Simulation summary

a collision-limit estimate on PBE0-D3(BJ) with Lindemann falloff gives the gas-phase reaction AlH(CH3)2 → AlH(CH3) + CH3 (remark: not checked against measurements) a log10 of the upper limit to the rate constant in s⁻¹ at 300 °C in 100 Pa of N2 of -12.3.
transition-state theory on rev-vdW-DF2//r²SCAN+rVV10 predicts that HfCl4 adsorbed on clean (10-10) facet of Ru (0.92 nm² cell) (remark: this method missed its lab check on desorption; its electronic state is in doubt; r2SCAN+rVV10's magnetism here may be an artefact) has an Arrhenius parameter E_a of molecular desorption at 250 °C of 3.83 eV, a 150 °C rate constant for desorption as the intact molecule, as log10(k/s⁻¹) of -28.1, a 250 °C rate constant for desorption as the intact molecule, as log10(k/s⁻¹) of -19.3, a 350 °C rate constant for desorption as the intact molecule, as log10(k/s⁻¹) of -13.4 and a 450 °C rate constant for desorption as the intact molecule, as log10(k/s⁻¹) of -9.2.
ωB97X-D3(BJ) gives gaseous Fe(CO)3(PH3) (name: tricarbonyl(phosphine)iron) (remark: a ground state's spin is unsure) a Hirshfeld charge q(Fe) of -0.06 e, a net charge on each carbonyl ligand from Hirshfeld population analysis of -0.06 e, a phosphine Hirshfeld charge of 0.24 e, a Fe Hirshfeld spin population of 1.80, a net spin population on each carbon monoxide ligand by Hirshfeld partitioning of 0.02 and a Hirshfeld ρ_spin(PH₃) of 0.13.
PBEsol + defect scattering theory predicts that the O interstitial (O_i) in ZrAl3 (space group Pm-3m) (remark: not checked against measurements) has a dilute-limit defect resistivity per at.% of 10.3 μΩ cm per at.%.
rev-vdW-DF2//r²SCAN+rVV10 predicts that the reaction SiH2* → Si* + H2(g) (elimination from an adsorbed fragment; the group's H leaves with one of its own H atoms) bridging neighbouring atoms of two dimers in one row (Si and Si) on clean Si(001)-(2×1) apart from the reaction site (2.36 nm² cell) (remark: not checked against measurements; the reference surface relaxed to a lower form) has an activation barrier of 1.84 eV and a ΔE‡_rev (adsorbed products) of 0.78 eV.
r²SCAN+rVV10 on rescaled r²SCAN geometries predicts that one O atom captured by the N monovacancy in HfN (space group Fm-3m) (O next to 6 Hf, including the vacancy's formation, O taken from O2 gas, removed N referred to the pure element) (remark: not checked against measurements) has a solution energy without ZPE correction of -0.89 eV and a solution energy E_sol with r²SCAN ZPE of -0.88 eV.
r²SCAN ΔSCF on r²SCAN+rVV10 geometries predicts that a surface Hf atom (bonded to 6 O, and to O of the adsorbate; 1.1 Å below the adsorbate-free surface's top heavy atom) beside intact adsorbed acetylacetone (enol) on HfO2(001) (monoclinic, clean surface) (coverage 0.95 per nm²) (remark: its lab check passed, but had no case like this; the surface is metastable, as it has a lower form; at best metastable, as a reacted form is lower; a bond of the surface opens; less sure for a transition metal in a compound) has a hafnium 4f7/2 core-electron binding energy shift (ΔCEBE) from the same level in the substrate of 0.14 eV, a Hf 4f7/2 initial-state shift vs. the substrate line of 0.03 eV and a screening component of the substrate-referenced hafnium 4f7/2 binding-energy shift of 0.11 eV.
PBEsol predicts that wurtzite GaN with Zn on 16.7% of the cation sites and Hf on 16.7% of the cation sites ((0001) film at 0% biaxial strain, one quasi-random Ga32Zn8Hf8N48 cell) (remark: not checked against measurements) has a longitudinal bulk acoustic wave velocity along the c axis, open circuit of 6.31 km s⁻¹.
r²SCAN+rVV10 predicts that the reaction RuO4 → RuO3* + O* at a full inhibitor layer of butanethiol (bound by BuSH → C4H9S* + ½ H2; 5.6 per nm²) on clean TiN(100) (1.78 nm² cell) (remark: not checked against measurements; a surface atom is drawn up, over an unknown barrier; other bonds change too; the inhibitors move aside, over an unknown barrier; the reference layer relaxed to a lower form) has a ΔE_rxn (separated reactants → adsorbed products) of -4.96 eV.
HSE06 ΔSCF on HSE06+D3(BJ) geometries gives an O atom (bonded to 3 Al at 1.74 to 1.87 Å; 6.4 Å into the amorphous Al2O3 from the interface) in a stack of non-crystalline Al2O3 on top of a single MoS2 monolayer (remark: atoms' shifts narrowly missed their lab check; one small model of the interface) an E_B − ⟨E_B⟩ for O 1s (average taken inside the amorphous Al2O3) of 0.19 eV.
r²SCAN+rVV10 gives an interstitial H defect in the near-interface region of an amorphous HfO2/monolayer WSe2 stack (0.3 Å into the monolayer WSe2 from interface 1, bonded to 1 O at charge +1, bonded to 1 Hf at charge -1) (remark: one site in one model; shallow levels aren't counted; its depth differs with its charge) a stable charge state with the Fermi level at the VBM of monolayer WSe2 of 1 e and a thermodynamically stable charge state q at E_F = E_c of monolayer WSe2 of -1 e.
CCSD(T)//ωB97X-D3(BJ) predicts that gaseous NbMe3 (name: trimethylniobium) (remark: not checked against measurements) has a vertical ionization energy of 6.96 eV, an AIE of 6.44 eV, an E(neutral) − E(anion) with both at the neutral equilibrium geometry of 0.46 eV, an adiabatic electron affinity EA_ad of 0.76 eV and a vertical detachment energy (VDE) of the anion of 0.98 eV.
detailed balance with unit sticking on optB88-vdW//rev-vdW-DF2 predicts that CH3Br adsorbed on Si-terminated tetragonal MoSi2(112) (remark: the same calculation in rev-vdW-DF2 missed its lab check on binding energies) has a log10 of the desorption rate constant in s⁻¹ at 200 °C of 10.2, a log10 of the desorption rate constant in s⁻¹ at 300 °C of 10.8 and a log10 of the desorption rate constant in s⁻¹ at 400 °C of 11.3.
scalar-relativistic r²SCAN predicts that a single gas-phase pair of neutral O and Cr atoms (lowest electronic state found, positive if the Cr end is positive) has a dipole moment at a separation of 0.9 Å of -2.80 D, a dipole moment at a separation of 1 Å of -2.22 D, a dipole moment at a separation of 1.1 Å of -1.50 D, a dipole moment at a separation of 1.2 Å of 0.06 D, a dipole moment at a separation of 1.3 Å of 1.09 D and a dipole moment at a separation of 1.4 Å of 2.07 D.
r²SCAN+rVV10//rev-vdW-DF2 predicts that SiClN(C(CH3)(NCH(CH3)2))(CH(CH3)2) adsorbed on Ni-terminated δ-Ni2Si(100) (axes b < a < c) (remark: the same calculation in rev-vdW-DF2 missed its lab check) has a formation energy against CH4(g), NH3(g), SiH4(g), HCl(g) and H2(g) of 3.58 eV.
CCSD(T)//ωB97X-D3(BJ) predicts that cleavage of the BF2–F bond in gas-phase BF3 (remark: not checked against measurements) has a bond dissociation energy at 0 K of 7.32 eV.
transition-state theory on rev-vdW-DF2//r²SCAN+rVV10 predicts that the reaction MoO2Cl* + H2 → MoHO2* + HCl on non-crystalline Ta2O5 with 4.7 OH nm⁻², on which O-H* + MoO2Cl2 → O-MoO2Cl* + HCl has taken place (1.27 nm² cell, gas at 10 Pa) (remark: not checked against measurements; one patch of a glass that a learned potential made; the precursor's own reaction is doubtful; the reference surface relaxed to a lower form; the slab has a lower form) has a log10 of the net rate per site in s⁻¹ at 150 °C, ignoring competing reactions of -14.2, a log10 of the net rate per site in s⁻¹ at 250 °C, ignoring competing reactions of -11.0, a log10 of the net rate per site in s⁻¹ at 350 °C, ignoring competing reactions of -8.9 and a log10 of the net rate per site in s⁻¹ at 450 °C, ignoring competing reactions of -7.4.
HSE06 gives interstitial O2 in a-Ga2O3 (at a site beside a void where it rests at charge 0 as a triplet O2 molecule, with O bonded to no metal, and O bonded to no metal) (remark: a learned potential made the glass; not checked against measurements, and a related check on crystals missed; one site in one model) an effective two-electron correlation energy (U_eff) of -0.11 eV.
optB88-vdW//rev-vdW-DF2 gives the reaction Ni(iPr-dad)2(g) + 1/3 Si3H8(g) → NiSi(s) + 10/3 CH3CHCH2(g) + 2 CH3CN(g) + 2 HCN(g) + 10/3 H2(g) (iPr-dad: 1,4-diisopropyl-1,4-diazabutadiene) (remark: this method missed its lab check, putting depositions too far uphill) an electronic contribution to the reaction energy of 5.62 eV, a Gibbs reaction energy at 200 °C, all gases at 1 bar each of -2.57 eV, a Gibbs reaction energy at 300 °C, all gases at 1 bar each of -4.05 eV and a Gibbs reaction energy at 400 °C, all gases at 1 bar each of -5.53 eV.
r2SCAN gives the Li-F pair (Li_Zn–F_O) in ZnGaInO4 (space group P2/m) (with its cations ordered, in its lowest form at each charge) (remark: not checked against measurements) a defect relaxation volume for q = 0 of -1.8 Å³, a dE_f/dε for biaxial strain in the (001) plane, tension positive, q = 0 of -29 meV/% and a ∂E_form/∂ε for [100] uniaxial loading with free lateral relaxation, tensile strain positive, charge 0 of -11 meV/%.
PBE0-D3(BJ)/SMD//B3LYP-D4 with no outer waters predicts that the complexation reaction [MoOF4(HF)] + HF → [MoF6(H2O)] in water (remark: not checked against measurements, and ωB97M-V/SMD's mean absolute error on binding constants is 8.1 log units) has a common logarithm of the reaction equilibrium constant at 25 °C of -17.2.
r²SCAN+rVV10 gives the etch step (*N)3Si(NH2) + H2O(g) → (*N)2Si(NH2)(OH) + *NH (H2O breaking the Si-N back bond) on amorphous Si3N4 with 4.3 NH2 and 4.3 NH per nm² (at the Si that starts bonded to N at 1.72, N at 1.75, N at 1.77 and N at 1.77 Å, whose 1.77 Å bond breaks, 1.16 nm² cell) (remark: one patch of a glass that a learned potential made; one site of one small amorphous model; the surface is metastable, as it has a lower form) a vacuum-referenced highest occupied eigenvalue of the slab prior to the step of -4.52 eV and a LUMO level of the slab before the etch step (E_vac = 0) of -0.78 eV.
r²SCAN + Landauer transport predicts that Si substituting for Sc at the Σ11 (113)[1-10] symmetric tilt grain boundary in L12 Al3Sc (1.81 solute atoms per nm²) (remark: this method missed its lab check on pure metals' clean boundaries; the solute changed the boundary's structure; may not be converged) has an additional specific resistance due to the solute of -0.24 fΩ m², a RA product of 1.50 fΩ m², a ⟨R⟩, average electron reflection probability of 46.2 % and a ballistic Landauer conductance per unit area of 0.3085 ×10¹⁵ S/m².
r²SCAN-D4//ωB97X-D3(BJ) predicts that the gas-phase dissociative electron attachment e⁻ + Mo(CO)2(PH3) → Mo(CO)(PH3)⁻ (rearranged) + CO (remark: not checked against measurements) has a reaction threshold energy from thermochemistry at 0 K of 0.48 eV.
HSE06 predicts that a germanium dangling bond back-bonded to three germanium atoms near the interface of GeO2 with Ge(111) (1.0 Å into the Ge from interface 1) (remark: one site in one model; one charge is only metastable; this method failed its lab check on Si and SiC) has a thermodynamic charge-state transition energy (+1/0) from the top of the germanium valence band of -0.23 eV, an E_c − E(+1/0), Ge of 0.89 eV, a defect level (+1/0) above E_V of a-GeO2 of 3.07 eV and an E_C − E_t (+1/0, a-GeO2) of 2.12 eV.
transition-state theory on r²SCAN+rVV10 predicts that the reaction GeH4(g) + H* → GeH3* + H2(g) (exchange with a surface group; the molecule's Ge atom gives one of its own H atoms to the leaving group, and takes the surface's) at a surface Si atom on Si0.5Ge0.5(001) 2×1, H-covered, strained to Si, −2.0% (2.36 nm² cell) (remark: not checked against measurements; a lower path may exist; one random arrangement of the alloy) has a base-10 logarithm of the per-site rate (s⁻¹, per free site) of barrier crossing from the gas at 1 Torr and 400 °C of -9.2, a base-10 logarithm of the per-site rate (s⁻¹, per free site) of barrier crossing from the gas at 1 Torr and 600 °C of -5.9, a base-10 logarithm of the per-site rate (s⁻¹, per free site) of barrier crossing from the gas at 1 Torr and 800 °C of -3.8 and a base-10 logarithm of the per-site rate (s⁻¹, per free site) of barrier crossing from the gas at 1 Torr and 1000 °C of -2.3.
RPBE ΔSCF on r²SCAN+rVV10 geometries predicts that a Mg atom (bonded to 4 C, and to 4 Cu of the surface) of intact adsorbed MgCp2 on uncovered (111) face of copper (coverage 1.14 per nm²) (remark: not checked against measurements; partly dissociated, with a bond stretched by over 18%; at best metastable, as a reacted form is lower) has a core-level Mg 2p3/2 binding-energy shift (relative to Mg bonded to 10 C in gaseous MgCp2, after adding the adsorbate-free surface's work function) of -1.90 eV.
r²SCAN with HSE06 band edges gives a Co-for-Al substitution (Co_Al) in alpha-AlF3 (remark: such peaks were too low in GaN; this method missed its lab check on levels) an E_em (radiative e⁻ capture, initial charge 0) of 3.94 eV.
r²SCAN+rVV10 gives polar orthorhombic (Pca21) ZrO2 with N on 1.56% of the anion sites and F on 1.56% of the anion sites (stress-free, Zr32O62NF cell) an average Bader charge of Zr of 2.68 e, an average Bader charge of O of -1.35 e, an average Bader charge of N of -1.67 e and an average Bader charge of F of -0.82 e.
ωB97M-V//r²SCAN+rVV10 predicts that the etch step *Sr + *OH + HF(g) + H2O(g) → *Sr-F + H2O(g) + H2O(g) (HF turning OH into H2O, with H2O as the proton's relay, with its F going to Sr) on hydroxylated tetragonal SrTiO3(001), SrO-ended, with 3.3 OH that bridge two Sr and 3.3 lattice OH per nm² (1.21 nm² cell) (remark: not checked against measurements; the surface is metastable, as it has a lower form) has a total co-adsorption energy of the two molecules in the initial state, negative for binding of -1.53 eV, an energy change of reaction, separated reactants to products after desorption of -0.79 eV, a ΔE from separated reactants to adsorbed products, prior to desorption of -2.39 eV and a total desorption energy of both volatile products of 1.61 eV.
PBE0-D3(BJ)//ωB97X-D3(BJ) gives gaseous YH2⁻ (singlet, anion of: yttrium dihydride) a triplet energy relative to the singlet (without ZPE) of 0.24 eV.
r2SCAN gives a substrate-free layer, 1.83 nm thick, parallel to the (001) plane of AlTi (space group P4/mmm) (indices of the four-atom cell, 9 atomic layers, both faces Al-terminated) a DOS at E_F of 0.641 states/(eV atom).